Computed values

[DFT (PBEsol)] a 2-atom Re cluster on Ti(0001), lowest flat-lying form (remark: includes a change of the slab's own moment; the program warned about an electronic state; the slab's magnetism may be an artefact): shortest Re-Re distance within the cluster = 2.56 Å, shortest distance to a surface Ti atom = 2.37 Å, net Hirshfeld spin moment on the cluster = 0.0 μB, adhesion energy against the free cluster frozen in this shape (positive if bound) = 12.63 eV